DFT results

bare W(110), ordered monolayer of the thiol C12H26S (R-SH → RS* + ½ H2, R = dodecyl), 4.72 molecules per nm², 1 per cell; rev-vdW-DF2 (remark: this kind of calculation missed its lab check; such changes were mostly too negative); work function difference (coated minus uncoated): -2.28 eV
bare Cu(111) substrate, ordered monolayer of the phosphonic acid C6H7O3P (R-PO(OH)2 → RPO3H* + ½ H2, R = phenyl), areal density 3.64 nm⁻², 1-molecule supercell; rev-vdW-DF2 (remark: this kind of calculation missed its lab check; such changes were mostly too negative); work function difference (coated minus uncoated): -1.31 eV